Computed values

compound  space group  system  theory  remark  result
bare Ru(0001)  -  reaction MoCl5 → MoCl5* (between the inhibitors) at a full inhibitor layer of butanal (bound by butanal → C4H7O* + ½ H2; 3.8 per nm²), 1.57 nm² cell, gas at 10 Pa  transition-state theory on r2SCAN+rVV10  not checked against measurements; from a constrained structure, not a true saddle; the adsorbed precursor is ionized, so this holds only at about one per cell; the product can fall back, so it assumes a further step that takes 1 s; the top may be a constrained point on the way into the layer; with estimated vibrations  log10 of net reaction events per site per second at 250 °C, disregarding competing reactions 4.1; log10 of net reaction events per site per second at 400 °C, disregarding competing reactions 2.1; log10 of net reaction events per site per second at 550 °C, disregarding competing reactions -0.8
α-quartz SiO₂  -  vanadium on the Si site  DD-RSH-CAM  less sure for a partly filled d or f shell; the host's gap may be too wide; this method missed its lab check  charge-state transition level (1+/0) referenced to the VBM 3.77 eV; charge-state transition level (1+/0) under the CBM 7.16 eV; charge-state transition level (0/1-) referenced to the VBM 6.03 eV; charge-state transition level (0/1-) under the CBM 4.89 eV; charge-state transition level (1-/2-) referenced to the VBM 10.61 eV; charge-state transition level (1-/2-) under the CBM 0.31 eV
a-InGaZnO₄ (low density, 5.53 g/cc)  -  In atom (bonded to 6 O; 3.59 Å from the defect) at an O vacancy holding one H (charge +1; as H on metal; the missing O was bonded to 2 In and 1 Zn; nearest metals In at 2.1 Å, In at 2.1 Å, Zn at 2.7 Å, Zn at 3.6 Å and Zn at 3.6 Å)  LAK on r2SCAN geometries  such values missed their lab check, which had only other elements; a learned potential made the glass  ¹¹⁵In NMR quadrupolar coupling parameter C_Q -159 MHz
Al(CH₃)BrCl(ads) → Al(CH₃)Br(ads) + Cl(ads) on Al-terminated γ-TiAl(110)  -  -  RPBE//rev-vdW-DF2  -  transition-state energy relative to the adsorbed reactant 0.21 eV; transition-state level on the energy profile, with the gas-phase reactant as zero -0.76 eV
otherwise hydrogen-covered silicon (110) face  -  band of the Si-H stretch of SiH bonded to Ge and two Si (one mode per cell) at the reacting site after the step SiH2Cl2(g) → SiH2Cl* + Cl* (at two bonded surface atoms (bare Ge and bare Ge)), slab model with a cell area of 1.3 nm²  rev-vdW-DF2  not checked against measurements; the product may have lower forms  integrated IR absorption intensity per cell, polarised along the surface normal 2.5 km/mol
the gas-phase reaction Bi(NiPr2)3 → BiH(NiPr2)2 + iPrN=CMe2  -  -  r2SCAN-D4//PBE0-D3(BJ)  not checked against measurements  one-step enthalpy of the transition state relative to the reactants at 298 K 154.9 kJ mol⁻¹
RuAl(110) at a terrace Cl density of 1.0 per nm²  -  etch step *AlCl + *Cl → AlCl2(g) (the Al is an adatom, and takes Cl from the terrace), in-plane supercell area: 1.00 nm2  r2SCAN+rVV10  not checked against measurements; a higher saddle may lie on the way; r2SCAN+rVV10's magnetism here may be an artefact  kinetic barrier 0.48 eV; reverse activation barrier relative to the adsorbed products 0.22 eV
HfO₂(1̄11) (monoclinic, hydroxylated, 2.3 terminal OH nm⁻² + 2.3 bridging OH nm⁻²)  -  surface Hf atom (bonded to 6 O, and to O of the adsorbate; 1.6 Å below the adsorbate-free surface's top heavy atom; one of 2 alike) beside the adsorbed product of the step O-MoO2Cl* + H2O → O-MoO2(OH)* + HCl (earlier: MoO2Cl2 binds at O-H and loses Cl as HCl), adsorbate coverage of 0.76 per nm²  r2SCAN ΔSCF on r2SCAN+rVV10 geometries  its lab check passed, but had no case like this; the product may have lower forms; less sure for a transition metal in a compound  Hf 4f7/2 CLS relative to the substrate component 0.15 eV; initial-state part of BE(Hf 4f7/2) − BE(substrate Hf 4f7/2) 0.02 eV; Hf 4f7/2 core-level shift from the substrate line (final-state part only) 0.13 eV
Ru_4/1T-HfS₂ (monolayer)  -  lowest-energy structure found, unreacted with the surface  r2SCAN+rVV10  this method missed its lab check; a much lower form may have been missed; rests on an intact structure that is metastable against reacting with the surface; the flat form isn't level  fragmentation energy into adsorbed clusters of 2 and 2 atoms 2.40 eV
bare W(110) surface  -  bis(cyclopentadienyl)dimethylhafnium adsorbed on a full inhibitor layer of acetylacetone (enol) (bound by Hacac → C5H7O2* + ½ H2; 2.7 per nm²), A = 1.48 nm², P = 10 Pa  transition-state theory on r2SCAN+rVV10  not checked against measurements; with estimated vibrations  log10(equilibrium coverage) of the molecularly adsorbed species at 250 °C, as a fraction of sites and with reactions neglected -8.2
amorphous In-Ga-Zn oxide (In:Ga:Zn = 4:1:1)  -  In atom (bonded to 5 O; 3.57 Å from the defect) at interstitial H (charge -1; as H on metal; nearest metals In at 1.9 Å, Zn at 2.0 Å, In at 2.0 Å, Ga at 3.2 Å and In at 3.5 Å)  r2SCAN meta-GGA  such values missed their lab check, which had only other elements; a learned potential made the glass; usually not the lowest form at this charge  ¹¹⁵In NMR quadrupolar coupling parameter C_Q -155 MHz; ηQ 0.33
elementary step CH₂CH* + * → CH₂C* + H* on Ir(111)  -  -  rev-vdW-DF2  not checked against measurements  ΔrE for separately adsorbed species -0.45 eV
the reaction Ti(NH3)I* → Ti(NH2)(HI)* on N/Ti-terminated TiN(100)  -  -  r2SCAN+rVV10//rev-vdW-DF2  this method puts whole depositions too far uphill  ΔrE for separately adsorbed species 1.44 eV
bulk AlF₃ crystal  R-3c  etch reaction AlF3(s) + 3 Hhfac(g) → Al(hfac)3(g) + 3 HF(g)  r2SCAN+rVV10  -  overall reaction energy per atom removed 1.88 eV
ZnO  P63mc  extrinsic stacking fault on (0001), repeated every 50 Å  TASK on r2SCAN geometries  not checked against measurements  calculated band gap of the perfect crystal 2.234 eV
a-In–Ga–Zn–O with cation ratio In:Ga:Zn = 1:3:2  -  O atom (bonded to 2 Ga and 1 Zn; 3.26 Å from the defect) at interstitial H (charge -1; as H on metal; nearest metals Zn at 1.7 Å, In at 1.8 Å, Ga at 2.8 Å, In at 3.2 Å and Zn at 3.2 Å)  r2SCAN meta-GGA  not checked against measurements; a learned potential made the glass; the structure isn't a minimum in HSE06; usually not the lowest form at this charge; without the cell's charged background, about 0.2 eV higher per unit of positive charge; with the core hole its sign may differ  initial-state O 1s core-level binding energy shift relative to the O average in the defect-free film 0.01 eV; initial-state chemical shift of the O 1s XPS binding energy from the same atom's defect-free value -0.15 eV